We ran vdW-DF2 on the AlCl adsorption complex on clean Cu(111) (non-dissociative adsorption, θ = 1.14 nm⁻²) and found that its minimum Al-Cu distance between adsorbate Al and surface Cu is 2.46 Å.